First-principles data

orthorhombic V3ZrSi8 in C222 | DFT (LDA) (remark: doubtful: it includes the strain energy of another functional's geometry) | formation energy -0.51 eV per atom
orthorhombic WTiSi4 in Amm2 | RPBE (remark: doubtful: it includes the strain energy of another functional's geometry) | formation energy -0.18 eV per atom
cubic AlMn3C in Pm-3m | RPBE | density of states within about 0.2 eV of the Fermi level 0.741 states/eV per atom | spin polarisation near the Fermi level -41.93 % | largest spin moment on one atom 1.353 μB [lab value: ordered moment = 1.25 μB (perovskite type, for Mn)]
trigonal ordered Cd0.875Zn0.125S in P3m1 | DFT (LDA) | calculated smallest direct gap 0.962 eV
tetragonal FePt3 in P4/mmm, +3.6% isotropic strain within the (001) plane | LDA (VWN) | density of states within about 0.4 eV of the Fermi level 1.014 states/eV per atom | largest spin moment on one atom 3.285 μB [lab value: unstrained FePt3 (phase not stated): ordered moment = 3.3 μB (for Fe)]
rhombohedral TiSc2SrO6 in R32 | LAK | volume 13.0 Å³ per atom
trigonal Cr2Mo2CN3 in P3m1, +1.5% isotropic strain within the (10-10) plane | DFT-PBEsol (remark: doubtful) | density of states within about 0.2 eV of the Fermi level 0.513 states/eV per atom
tetragonal Zr2TiHfO8 in P-42m | DFT-PBE (remark: doubtful) | mean electron effective mass 1.98 electron masses